Simulation summary

## rutile VO2 (P42/mnm), +3.38% shear strain between [110] and [001]
HSE06 results
remark: doubtful: the cells may be in different spin or electronic states, so their differences needn't come from the stated change
max. atomic spin moment m_s: 0.910 μ_B

## Pr2Zr2O5S2 (I4/mmm, #139), -1.5% (001) biaxial strain
HSE06 results
max. atomic spin moment m_s: 1.902 μ_B